| Crystal | Space group | System | Functional | Result |
|---|---|---|---|---|
| orthorhombic ScWCo | Imma, No. 74 | - | MACE-MPA-0 (machine-learned potential) | Hill shear modulus 59.34 GPa; polycrystalline Young's modulus (Hill) 158.1 GPa; νH 0.332; isotropic aggregate VP 4.851 km/s; vt (polycrystal) 2.433 km/s; Debye temperature ΘD from the average sound velocity 323.2 K |
| trigonal Pt₅SSe₈Te | P3m1, No. 156 | +2.25% biaxial strain in the (0001) plane | r2SCAN+D3(BJ) | strain component in the direction normal to (0001) -5.232 % |